Calculated properties

compound, case, method, remark, energy difference between the reversed and initial states at fixed dopant positions [meV per formula unit], "c-axis spontaneous polarization, half the polarization change on switching [μC cm⁻²]"
Sn-alloyed polar Pca2₁ ZrO2 with Sn on 6.25% of cation sites, "(111) film, +2% biaxial strain, Zr30Sn2O64 SQS cell, homogeneous polarization switching with polar and spacer layers interchanged", r2SCAN meta-GGA, not checked against measurements, 0.0, 39.6
"Ca,Ta-codoped polar orthorhombic Hf0.5Zr0.5O2 (Pca2₁) with 6.25% Ca and 12.5% Ta on the cation sites", "stress-free cell, one SQS of composition Hf13Zr13Ta4Ca2O64, uniform +P to -P reversal, polar ↔ spacer layers", GGA-PBEsol, not checked against measurements, 4.0, 53.7
polar orthorhombic (Pca21) HfO2 with Gd on 6.25% of the cation sites and F on 3.12% of the anion sites, "stress-free, one quasi-random Hf30Gd2O62F2 cell, uniform polarization reversal with the polar and spacer layers swapping roles", GGA-PBEsol, not checked against measurements, 31.3, 50.7
"Sr,Mo-codoped polar orthorhombic HfO2 (Pca2₁) with 3.12% Sr and 3.12% Mo on the cation sites", "stress-free cell, one SQS of composition Hf30SrMoO64, uniform +P to -P reversal, polar ↔ spacer layers", DFT-LDA, not checked against measurements, 0.8, 56.2